Q: What does ωB97M-V/SMD//B3LYP-D4 give for the oxidative reaction of CH3C(O)OOH with the Si–Si linkage of the silicon model cluster SiH<sub>2</sub>(OH)–Si(SiH<sub>3</sub>)<sub>3</sub> in aqueous medium (3 additional explicit water molecules, 1 M etchant, stepwise oxidation, alternative to the lowest pathway found) (remark: this method missed its lab check)?
A: The Gibbs energy of activation at 25 °C taken as the largest increase from the reactants or any preceding minimum is 79.2 kJ/mol.

Task: estimate the ωB97M-V/C-PCM//B3LYP-D4 result for the aqueous cleavage of the Zr-O bond of Zr(OH)3-OZr(OH)3 (a cluster model of ZrO2) by NH3 (3 further explicit waters, etchant at 1 mol/L, a path on which the metal first binds the new group) (remark: this method missed its lab check; the metal has fewer neighbors than in many solids, so may react far more easily than its film; the metal may hold too few waters; ωB97M-V's barriers on metals are below measured ones; forms with a further bridge, which can be much lower, were left out).
Answer: Gibbs energy of activation at 25 °C taken as the largest increase from the reactants or any preceding minimum 80.1 kJ/mol and log10 of the per-bond transition state theory rate in s⁻¹ at 25 °C in 1 M etchant -1.2

Task: estimate the PBE0-D3(BJ)/SMD//B3LYP-D4 result for Si(OSiH<sub>3</sub>)(OH)<sub>2</sub>-Cl + HF<sub>2</sub>⁻ (aqueous Si–Cl cleavage, cluster model of residual Cl in SiO<sub>2</sub>) (3 additional explicit water molecules, 1 M etchant, associative mechanism) (remark: this method missed its lab check).
Answer: Gibbs energy of activation at 25 °C taken as the largest increase from the reactants or any preceding minimum 34.7 kJ/mol and log10 of the per-bond transition state theory rate in s⁻¹ at 25 °C in 1 M etchant 6.7

Task: estimate the r2SCAN-D4/SMD//B3LYP-D4 result for H<sub>3</sub>PO<sub>4</sub> attack on a Sc(OH)F(H<sub>2</sub>O)-OSc(OH)<sub>2</sub>(H<sub>2</sub>O) cluster representing Sc<sub>2</sub>O<sub>3</sub> with Sc–O bond rupture in aqueous medium (3 additional explicit waters, etchant concentration 1 mol/L, via initial coordination of the entering group to the metal) (remark: this method missed its lab check; rough, as its top isn't a saddle; the metal has fewer neighbors than in many solids, so may react far more easily than its film; the metal may hold too few waters; ωB97M-V's barriers on metals are below measured ones; forms with a further bridge, which can be much lower, were left out).
Answer: Gibbs energy of activation at 25 °C taken as the largest increase from the reactants or any preceding minimum 25.3 kJ/mol and log10 of the per-bond transition state theory rate in s⁻¹ at 25 °C in 1 M etchant 8.4

Q: What does PBE0-D3(BJ)/SMD//B3LYP-D4 give for the aqueous cleavage of the Si-Si bond of SiH-Si under the dimer of a nine-atom cage cut from Si(100) and capped with H (a cluster model of silicon) by water (direct reaction in pure water with 3 more waters included explicitly, no intermediate adduct) (remark: this method missed its lab check)?
A: The Gibbs energy of activation at 25 °C taken as the largest increase from the reactants or any preceding minimum is 127.3 kJ/mol and the log10 of the pseudo-first-order Eyring rate constant per bond in s⁻¹ at 25 °C in pure water is -9.5.

Q: What does r2SCAN-D4/SMD//B3LYP-D4 give for the aqueous cleavage of the Si-Si bond of Si(BH3⁻)(SiH3)(OH)-SiH3 (a cluster model of silicon with boron) by HF (3 further explicit waters, etchant at 1 mol/L, an alternative to the lowest path found, associative path) (remark: this method missed its lab check)?
A: The Gibbs energy of activation at 25 °C taken as the largest increase from the reactants or any preceding minimum is 99.2 kJ/mol.

Q: What does LC-ωPBE-D3(BJ)/SMD//B3LYP-D4 give for the aqueous cleavage of the Si-O bond of Si(OSiH3)2(SiH3)-OSiH3 (a cluster model of silicon's native oxide) by water (helped by H3PO4) (extra explicit waters: 3, etchant: 1 M, mechanism: associative, path: alternative to the lowest found) (remark: this method missed its lab check)?
A: The Gibbs energy of activation at 25 °C taken as the largest increase from the reactants or any preceding minimum is 94.1 kJ/mol.

Q: What does r2SCAN-D4/SMD//B3LYP-D4 give for the cleavage of the Si-H bond in SiF<sub>3</sub>-H by aqueous F⁻ (extra explicit waters: 3, etchant: 1 M, mechanism: associative, path: alternative to the lowest found) (remark: this method missed its lab check; rough, as a constrained structure stands in for a saddle)?
A: The Gibbs energy of activation at 25 °C taken as the largest increase from the reactants or any preceding minimum is 67.7 kJ/mol.

Task: estimate the PBE0-D3(BJ)/SMD//B3LYP-D4 result for Si–C bond cleavage in the SiC or SiCO cluster model Si(OH)<sub>3</sub>-CH<sub>2</sub>SiH<sub>3</sub> by H<sub>3</sub>PO<sub>4</sub> in aqueous solution (dissociative mechanism, 3 additional explicit waters, etchant concentration 1 mol/L) (remark: this method missed its lab check).
Answer: Gibbs energy of activation at 25 °C taken as the largest increase from the reactants or any preceding minimum 136.6 kJ/mol and log10 of the per-bond transition state theory rate in s⁻¹ at 25 °C in 1 M etchant -11.1

Task: estimate the r2SCAN-D4/SMD//B3LYP-D4 result for water attack on Si(OH)<sub>2</sub>F-H with Si–H bond rupture in aqueous media (alternative associative route rather than the lowest found, in neat water with 3 additional explicit waters) (remark: this method missed its lab check).
Answer: Gibbs energy of activation at 25 °C taken as the largest increase from the reactants or any preceding minimum 68.9 kJ/mol

Task: estimate the LC-ωPBE-D3(BJ)/SMD//B3LYP-D4 result for the cleavage of the Ga–N bond by aqueous F⁻ in the Ga(OH)<sub>2</sub>(H<sub>2</sub>O)-NHGa(OH)<sub>2</sub>(H<sub>2</sub>O) cluster model of GaN (3 additional explicit waters, etchant concentration 1 mol/L, via initial coordination of the entering group to the metal) (remark: this method missed its lab check; the metal has fewer neighbors than in many solids, so may react far more easily than its film; the metal may hold too few waters; ωB97M-V's barriers on metals are below measured ones; forms with a further bridge, which can be much lower, were left out).
Answer: Gibbs energy of activation at 25 °C taken as the largest increase from the reactants or any preceding minimum 55.9 kJ/mol and log10 of the per-bond transition state theory rate in s⁻¹ at 25 °C in 1 M etchant 3.0

Task: estimate the ωB97M-V/C-PCM//B3LYP-D4 result for the aqueous cleavage of the Si-N bond of Si(NH2)2(OH)-NHSiH3 (a cluster model of silicon nitride) by water (helped by NH4⁺) (extra explicit waters: 3, etchant: 1 M, mechanism: associative, path: alternative to the lowest found) (remark: this method missed its lab check; a structure keeps a stray imaginary mode; ωB97M-V's Si-N barriers are far below those from measured etch rates).
Answer: Gibbs energy of activation at 25 °C taken as the largest increase from the reactants or any preceding minimum 49.1 kJ/mol